DFT results

β-gallium(III) oxide [C2/m], arsenic replacing gallium, Ga(oct) site, q = +2, N_def = 1×10²⁶ m⁻³, 300 K, relaxation-time approx., no scattering by free electrons or holes
functional: PBEsol (partly with r2SCAN force constants) + T-matrix and Boltzmann transport
remark: the same calculation in r2SCAN missed its lab check on dopants that give free carriers; the defect's scattering is probably a little low
phonon frequency (below which 50% of the heat is carried): 2.1 THz
phonon mean free path (below which 50% of the heat is carried): 80 nm

AlN(0001) with every outermost Al atom capped, 75% by NH2 and 25% by NH3, reaction N-H* + Ru(chd)(CO)3 → N-Ru(CO)3(chd·H)* (with further changes of bonds; Ru(chd)(CO)3 = tricarbonyl(1,3-cyclohexadiene)ruthenium), 1.00 nm² of surface per supercell
functional: HSE06-D3(BJ)//r2SCAN+rVV10
remark: r2SCAN+rVV10 missed its lab check on barriers; the polar slab has an unscreened field
activation barrier (from the adsorbed state): 2.77 eV
transition-state energy (relative to the separated reactants): 2.14 eV

low-cristobalite SiO2 (101) facet terminated by single silanols at 4.9/nm², C atom (in C10H23MoN3; bonded to N and 3 C; one of 2 alike) of the adsorbed product of the step O-Mo(NtBu)2(NMe2)* + O → O-Mo(NtBu)2(NMeCH2)* + OH (earlier: Mo(NtBu)2(NMe2)2 binds at O-H and loses NMe2 as HNMe2), θ = 0.61 nm⁻²
functional: r2SCAN on r2SCAN+rVV10 geometries
remark: the product may have lower forms
Bader charge of C (ground state): 0.42 e
Bader charge of C (with the core hole, counting its charge): -0.68 e
adsorbate's gain of Bader electrons with the core hole (which overstates the charge transfer): 0.10
range of the initial-state C 1s shifts over the like atoms (highest less lowest): 0.12 eV

amorphous oxide with a metal composition of In:Ga:Zn = 2:1:1, O atom (bonded to 3 In at 2.05 to 2.17 Å), quenched structure 2, no defects
functional: LAK on r2SCAN geometries
remark: such values missed their lab check; a learned potential made the glass
quadrupole coupling C_Q of ¹⁷O: -1.99 MHz

amorphous oxide with a metal composition of In:Ga:Zn = 4:2:3, O atom (bonded to 3 In and 1 Zn at 2.03 to 2.31 Å), quenched structure 2, no defects
functional: HSE06 on r2SCAN geometries
remark: such values missed their lab check; a learned potential made the glass
quadrupole coupling C_Q of ¹⁷O: -2.55 MHz

O at an interstitial site in amorphous In-Ga-Zn oxide (In:Ga:Zn = 10:1:1 at. ratio), where, in charge state 0, a peroxide bond joins an O lying 2.28 and 2.28 Å from two In atoms to an O lying 1.92 Å from Ga and 2.23 and 2.60 Å from two In atoms
functional: HSE06
remark: a learned potential made the glass; not checked against measurements, and a related check on crystals missed; a single hole may be bound too weakly; one site in one model; includes a lasting rearrangement of the glass
transition level below conduction band (0/-1): 0.32 eV
transition level below conduction band (-1/-2): 0.91 eV
transition level above valence band (0/-1): 1.71 eV
transition level above valence band (-1/-2): 1.12 eV

Ru (0001), bare, reaction [C4H10O3P]H* + RuCp2 → [C4H10O3P]Ru(C5H5)* + CpH (RuCp2 = bis(cyclopentadienyl)ruthenium) at a full inhibitor layer of butylphosphonic acid (bound by BuPO3H2 → PC4H10O3* + ½ H2; 5.7 per nm²), less one molecule per cell,, 1.57 nm² supercell, gas pressure 10 Pa
functional: transition-state theory on optB88-vdW//r2SCAN+rVV10
remark: not checked against measurements; from a constrained structure, not a true saddle; the final products' energy is unknown; the reference layer relaxed to a lower form; with estimated vibrations
log10 of the net rate per site in s⁻¹, ignoring competing reactions (150 °C): -31.6
log10 of the net rate per site in s⁻¹, ignoring competing reactions (250 °C): -25.7
log10 of the net rate per site in s⁻¹, ignoring competing reactions (350 °C): -21.6

gas-phase dissociative ionization e⁻ + ZrMe(OMe) → Zr(OMe)⁺ + CH3 + 2 e⁻
functional: ωB97M-V//ωB97X-D3(BJ)
remark: not checked against measurements; a ground state's spin is unsure
thermochemical threshold energy at 0 K: 8.76 eV